Computed values

With WC, we obtain for WMoNaK$_{3}$O$_{8}$ (space group No. 156) (remark: doubtful: it includes the strain energy of another functional's geometry) an energy relative to the composition-weighted average of K$_{3}$NaMo$_{2}$O$_{8}$ and K$_{3}$NaW$_{2}$O$_{8}$ in their P-3m1 forms of 0.125 meV/atom.